Computed values

compound; case; theory; remark; binding energy (positive if bound) relative to interstitial H 4.7 Å into the amorphous InGaZnO4 (Fermi level at the VBM of amorphous InGaZnO4) [eV]; binding energy (positive if bound) relative to interstitial H 4.7 Å into the amorphous InGaZnO4 (Fermi level at mid-gap of amorphous InGaZnO4) [eV]; binding energy (positive if bound) relative to interstitial H 4.7 Å into the amorphous InGaZnO4 (Fermi level at the CBM of amorphous InGaZnO4) [eV]
an O vacancy with added H near the interface of amorphous Al2O3 on amorphous InGaZnO4; 6.6 Å into the amorphous InGaZnO4 from interface 2; r2SCAN meta-GGA; "one site in one model; a lower structure may be missing; the passivant doesn't stay bonded at the defect; includes a wider rearrangement of the stack; not checked against measurements"; -0.34; -0.34; -0.34